With r2SCAN+rVV10, we obtain for perovskite LaAlO3 ((001) film at -2% biaxial strain, space group I4/mcm) (remark: not checked against measurements) an effective coordination number of Al of 6, a largest displacement of Al from its ideal site of 0.00 Å and a largest displacement of O from its ideal site of 0.20 Å.